Calculations on Al on Si's site with added H near the interface of nitrided SiO2 on the polar faces of 4H-SiC (0.5 Å into the 4H-SiC from interface 1, the Si face, (0001), of 4H-SiC against nitrided SiO2) with hybrid DFT (HSE06) (remark: one site in one model; its depth differs with its charge; not checked against measurements) yield a binding energy E_b referenced to an isolated H atom, positive for a bound state, with the defect charge unchanged at 0 of 4.46 eV, an E_b(H) (free-atom reference, E_F = E_V of 4H-SiC, positive if bound) of 4.46 eV and an E_b vs. free H atom (E_F = E_v + E_g/2 in 4H-SiC, > 0 if bound) of 3.09 eV.
With rev-vdW-DF2//r2SCAN+rVV10, we obtain for the ligand transfer Cl* + SiI(CH3)3 → I* + SiCl(CH3)3, which hands I to a top Cu atom (originally bonded to 3 Cl) on CuCl(110) surface (1.60 nm² cell) (remark: r2SCAN+rVV10 missed its lab check on barriers; the whole slab distorted, so it may not be the real surface) a forward activation barrier starting from the adsorbed reactant of 1.00 eV, a transition state energy with respect to the separated reactants of 0.38 eV, a reverse activation barrier relative to the adsorbed products of 1.01 eV and an overall activation barrier including product desorption (maximum energy increase from any state to a subsequent one) of 1.00 eV.
Calculations on oxygen vacancy near the Al2O3/Ge(001) interface (6.0 Å into the amorphous Al2O3 from interface 2, the lower (001) face of Ge against Al2O3, at a site bonded to 3 Al, Fermi level at the VBM of Ge, against O2 molecules) with DFT (r2SCAN) (remark: one site in one model; not converged with the cell's size; not checked against measurements) yield an E_f (q = +1) of 5.54 eV.
Calculations on Ag incorporated on the Ir sublattice in iridium(IV) oxide (No. 136) with DFT (r2SCAN) (remark: not checked against measurements) yield a solution energy of Ag relative to bulk Ag and bulk Ir of 3.12 eV.
With r2SCAN+rVV10//rev-vdW-DF2, we obtain for WO2Cl* on Si-terminated tetragonal WSi2(112) with O* preadsorbed at 12.9 nm⁻² (1.24 nm² cell) (remark: the same calculation in rev-vdW-DF2 missed its lab check on clean surfaces; the surface itself rearranges; the layer rearranges into a higher form than its reference, and a lower one may exist; may include a further rebuilding of the surface) an adsorption energy ΔE_ads (exothermic negative) of -4.02 eV and an E_ads − E_ads(clean surface), positive if weaker of 1.22 eV.
Calculations on SiH2I2* → SiHI2* + H* on Ni-precovered Ni/Si-terminated NiSi(111) (7.8 Ni/nm²) (1.16 nm² cell) with RPBE//rev-vdW-DF2 (remark: an adsorbate has partly split; an adsorbed state may be short-lived; the path may rise further; only an estimate, as no saddle converged; further bonds break past the saddle; the top lies below the separated reactants or products) yield an activation energy of the reverse reaction from the separately adsorbed products of -0.32 eV.
With DFT (r2SCAN), we obtain for an ordered alloy with Ag on 1 of 16 W sites in W (Im-3m) (neutral W15Ag cell of symmetry Pm-3m, in tension along [100], other stresses relaxed) a true tensile stress at 1% strain of 3.59 GPa, a true tensile stress at 2.5% strain of 8.48 GPa, a true tensile stress at 5% strain of 15.2 GPa, a true tensile stress at 7.5% strain of 20.2 GPa, a true tensile stress at 10% strain of 22.8 GPa and a true tensile stress at 12.5% strain of 23.5 GPa.
With harmonic transition-state theory on rev-vdW-DF2, we obtain for the reaction Ru(EtCp)2* + O* → Ru(cyclo[C(CHCH3)CHCHCHCH])(EtCp)* + OH* on Ru(10-11) (remark: this method missed its lab check on barriers; an adsorbate's ring lies on the surface, and has nearly left its metal; a lower path, on which other bonds change too, may exist; the barrier may be too low, as DFT didn't follow the whole path) a log10 k_b (s⁻¹ per site, unit coverages) at 300 °C of -20.1.
Calculations on a pair made of Mg incorporated on the Hf sublattice and S incorporated on the O sublattice in m-hafnium dioxide (charge +1, spin 1/2, on the O site with 3 Hf at a mean 2.08 Å, about C1 symmetry, nucleus: O with 3 Hf at 2.06 to 2.16 Å, 2.57 Å from the atom with the most spin) with hybrid DFT (HSE06) (remark: this charge is never the stable one) yield a principal component of A(¹⁷O) with the smallest absolute value of -12.8 MHz, an intermediate-magnitude principal value of the ¹⁷O hyperfine tensor of -12.9 MHz, a largest-magnitude principal value of the ¹⁷O hyperfine tensor of -56.0 MHz and a core contribution to the ¹⁷O Fermi contact term of 11.9 MHz.
With HSE06 on r2SCAN geometries, we obtain for an O atom (bonded to 1 Ga and 2 Zn; 4.00 Å from the defect) at interstitial H (charge -1; as a hydroxyl; nearest metals Zn at 2.4 Å, Zn at 2.4 Å, Zn at 2.5 Å, Zn at 2.6 Å and Ga at 2.7 Å) in amorphous Ga-Zn oxide (Ga:Zn = 1:1) (remark: such values missed their lab check; a learned potential made the glass; metals trap two of the electrons; includes a lasting rearrangement of the glass) a ¹⁷O quadrupole coupling C_Q (eQV_zz/h) of 4.93 MHz.
With DFT (r2SCAN), we obtain for N on Si's site next to interstitial Ni in diamond cubic Si (Fd-3m) (net spin 0 μB at charge +1 and 1 μB at charge 0, in a metastable form at charge 0) (remark: such barriers missed their lab check, and real ones can be far lower) a classical barrier to hole trapping by the defect in charge state 0, from configuration-coordinate curves of 0.00 eV and a Marcus barrier for valence-band hole capture by the 0 charge state of 0.00 eV.
With DFT (r2SCAN), we obtain for an H atom (of a hydroxyl; nearest O at 0.965 and 2.56 Å; its O has In at 2.21 Å (which has 6 O), In at 2.22 Å (6 O), Ga at 2.23 Å (5 O)) at interstitial H (charge +1; as a hydroxyl; nearest metals Ga at 2.6 Å, In at 2.7 Å, In at 2.7 Å, Ga at 3.0 Å and Zn at 3.4 Å) in amorphous InGaZnO4 (remark: such values missed their lab check, which had only other elements; a learned potential made the glass; includes a lasting rearrangement of the glass) a ²H NMR quadrupolar coupling parameter C_Q of 0.306 MHz and an EFG asymmetry parameter η of 0.03.
Calculations on a single Ir adatom on monolayer WS2 under 3% of biaxial tension with DFT (PBEsol) (remark: the same calculation in r2SCAN+rVV10 missed its lab check on metal adatoms) yield an atomic adsorption energy with respect to the isolated atom (negative means binding) of -3.908 eV.
With r2SCAN+rVV10, we obtain for Hf0.5Zr0.5O2 in the monoclinic P21/c phase, anion-doped with Se on 6.25% of anion sites (stress-free, one quasi-random Hf16Zr16O60Se4 cell) an average clamped static dielectric constant of 21.8, a lowest principal static dielectric constant at constant strain of 17.8, a median principal value of the static relative permittivity tensor, constant strain of 23.3 and an ε_max^S (static, largest principal value) of 24.1.
Calculations on Al(C2H5)I* → Al(C2H5)* + I* on η2-CuAl(001) (Al/Cu-terminated, axis convention b < c < a) with rev-vdW-DF2 (remark: the saddle has no imaginary mode on a rigid slab) yield a r(Al···I) of the scissile bond in the transition structure of 3.38 Å and a ZPVE correction to the forward barrier height of -0.01 eV.
With optB88-vdW//rev-vdW-DF2, we obtain for SiH3CH3* → CH3* + SiH3* on silicon-terminated tetragonal MoSi2(112) with 12.1 preadsorbed O/nm² (1.24 nm² cell) (remark: the same calculation in rev-vdW-DF2 missed its lab check on clean surfaces' barriers; the surface itself rearranges; the layer rearranges into a higher form than its reference, and a lower one may exist; the layer has a lower arrangement that the search missed; may include a further rebuilding of the surface; only an estimate, as no saddle converged) an activation energy of the reverse reaction from the separately adsorbed products of 1.87 eV.
Calculations on Cl_O in amorphous In-Zn oxide (In:Zn = 1:3) (mean over sites) with HISS (remark: a learned potential made the glass; not checked against measurements; a lower hop is often missed; one hop doesn't show how mobile it is) yield a lowest energy barrier for one Cl jump between sites at charge state +1 of 2.02 eV.
With r2SCAN+rVV10, we obtain for a gain peak (mostly the O-H stretch of weakly hydrogen-bonded OH bonded to Si) in the infrared difference spectrum (after less before, reacting groups only, field normal to the surface, 20 cm-1 line width) of the step O-H* + Ru(EtCp)(dmpd) → O-Ru(dmpd)* + EtCpH (dmpd = 2,4-dimethylpentadienyl) on α-cristobalite SiO2(101) with a single-silanol density of 4.9 nm⁻² (1.6 nm² cell) (remark: not checked against measurements; the product may have lower forms) a per-cell gain in infrared absorption intensity, given as that of one equally tall line of 220 km/mol.
Calculations on SiH2I2* dissociating into SiH2I* and I* on Ru/Si-terminated RuSi (CsCl type) (110) precovered with 2.1 trimethylenemethane per square nanometre (0.97 nm² cell, tmm: trimethylenemethane) with optB88-vdW//rev-vdW-DF2 (remark: not checked against measurements; the surface itself rearranges; the layer rearranges into a higher form than its reference, and a lower one may exist; it may split as it lands) yield an energy change of the surface reaction, each species adsorbed on its own of -1.50 eV.
Calculations on gaseous GaMe3(NCMe) (name: (acetonitrile)trimethylgallium) with binary-encounter-Bethe (BEB) theory on G0W0 levels//ωB97X-D3(BJ) (remark: not checked against measurements) yield a total electron-impact ionization cross section at 70 eV of 20.4 Å², a total electron-impact ionization cross section at 100 eV of 19.8 Å², a total electron-impact ionization cross section at 200 eV of 15.8 Å², a total electron-impact ionization cross section at 500 eV of 9.48 Å² and a total electron-impact ionization cross section at 1000 eV of 5.85 Å².
Calculations on the reaction Si-N + H2 → Si-H + H-N of one molecule with one Si-N bond in Hf2Si2O5N2 (amorphous) (at one 1.69 Å bond picked as typical, with the attacked Si bonded to 2 O and 2 N, and the leaving N to 3 Si at angles of 120° and 151° to the bond) with rev-vdW-DF2 on r2SCAN+rVV10 geometries (remark: not checked against measurements; a learned potential made the glass; the search is unsure in glasses with a metal) yield an energy of the pre-reaction complex relative to the gas-phase molecule and the bare glass of -0.25 eV.
Calculations on a pair made of P incorporated on the Si sublattice and Ti incorporated on the Hf sublattice in zircon-type hafnium(IV) silicate (charge -3, C1 symmetry, atom: the defect's P, with 3 O and 1 Si as neighbours) with RPBE at r2SCAN's lattice yield an Einstein frequency along the stiffest axis (all other atoms fixed) of 634 1/cm.
Calculations on the surface reaction Al(N(CH3)2)(ads) → Al(ads) + N(CH3)2(ads) on Ni2Al3(10-11) with Al termination with harmonic transition-state theory on rev-vdW-DF2 (remark: this method missed its lab check on barriers) yield a log10(k_1/s⁻¹), forward step, T = 200 °C of 6.0, a log10(k_1/s⁻¹), forward step, T = 300 °C of 7.3, a log10(k_1/s⁻¹), forward step, T = 400 °C of 8.3 and a log10 k_b (s⁻¹ per site, unit coverages) at 300 °C of 2.8.
With DD-r2SCAN, we obtain for vanadium incorporated on the Si sublattice in sinoite (disilicon dinitride oxide) (net spin 2 μB at charge -1 and 3 μB at charge -2) (remark: such values missed their lab check) a reorganisation energy λ for q = -1, starting at the q = -2 equilibrium geometry of 1.23 eV, a Huang–Rhys factor in charge state -1, starting from the geometry of charge state -2 of 26, an effective harmonic phonon energy of the q = -1 potential energy curve in the -1/-2 configuration coordinate diagram of 41 meV, a reorganisation energy λ for q = -2, starting at the q = -1 equilibrium geometry of 1.14 eV, a Huang–Rhys factor in charge state -2, starting from the geometry of charge state -1 of 25 and an effective harmonic phonon energy of the q = -2 potential energy curve in the -1/-2 configuration coordinate diagram of 39 meV.